{"compound": "SrCo4Al2Ge2", "space_group": "No. 123", "method": "r²SCAN", "density [g/cm³]": 6.51, "cohesive energy [eV/atom]": 4.32, "states at Fermi level [per eV per atom]": 0.394}
{"compound": "LaTh3Co8", "space_group": "No. 115", "method": "r²SCAN", "density [g/cm³]": 9.66, "energy above competing phases [meV/atom]": 59, "cohesive energy [eV/atom]": 5.01, "states at Fermi level [per eV per atom]": 0.64}